First-principles data

| formula | system | functional | remark | result |
|---|---|---|---|---|
| a-TiO2 (4.1 OH/nm²) | reaction [C6H5N]H* + Ti(NMe2)4 → [C6H5N]Ti(NMe2)3* + HNMe2 (Ti(NMe2)4 = tetrakis(dimethylamido)titanium) at a full inhibitor layer of aniline (bound by aniline + OH* → C6H6N* + H2O; 2.7 per nm²), 1.46 nm² slab cell, gas phase at 10 Pa | transition-state theory on rev-vdW-DF2//r2SCAN+rVV10 | not checked against measurements; one patch of a glass that a learned potential made; with estimated vibrations | lg(k/s⁻¹) for the reaction starting from the adsorbed state, 250 °C -2.5 |
| H2O on Ru(0001) with 11.8 preadsorbed O atoms per nm² | 1.02 nm² surface supercell | rev-vdW-DF2 | the layer rearranges into a higher form than its reference, and a lower one may exist | net Bader charge of the adsorbate 0.13 e; work function shift upon adsorption -0.40 eV; highest harmonic vibrational frequency of the adsorbate 3571 cm^-1 |
| gas-phase reaction Ru(C6H6)(dmbd) → Ru(C6H6) + dmbd | dmbd: 2,3-dimethylbutadiene | a collision-limit estimate on ωB97M(2)//PBE0-D3(BJ) | not checked against measurements; far from the other functionals | maximum possible log10 k∞ at 200 °C, k∞ in s⁻¹ -24.2; maximum possible log10 k∞ at 300 °C, k∞ in s⁻¹ -16.5; maximum possible log10 k∞ at 400 °C, k∞ in s⁻¹ -11.1 |
| otherwise clean Si(001)-2×1, with one C atom in the nearest like top site that isn't bonded to the site | reaction H* + H* → H2(g) (recombinative desorption) at the two atoms of one dimer (Si-H and Si-H), 2.36 nm² cell | HSE06-D3(BJ)//r2SCAN+rVV10 | r2SCAN+rVV10 missed its lab check on barriers | barrier height 2.43 eV; Ea,rev (from adsorbed products) 0.45 eV |